Computed values

r²SCAN+rVV10 run on Ba/Zr co-doped SrTiO3 perovskite (1 Ba replacing Sr and 1 Zr replacing Ti per 8 f.u.), one quasi-random cell, stress-free, space group R3, pseudocubic axes a ≤ b ≤ c (remark: not checked against measurements; omits the quantum motion that keeps real SrTiO3 non-polar; includes local shifts around the defects) finished: avg. Ti polar shift ∥ a = 0.073 Å, average polar shift of Ti in the b direction = 0.073 Å, average Ti polar off-centering along c = 0.073 Å
DFT-LDA run on anatase TiO2/SiO2 (001) superlattice, superlattice of 5 and 1 alternating cation planes, stress-free, space group C2, ideal parent anatase axes, a ≤ b (remark: not checked against measurements; functionals give different space groups) finished: avg. Ti polar shift ∥ a = 0.005 Å, average polar shift of Ti in the b direction = 0.005 Å, average Ti polar off-centering along c = 0.000 Å, ionic dipole moment per unit volume from formal charges = 0.5 μC cm⁻²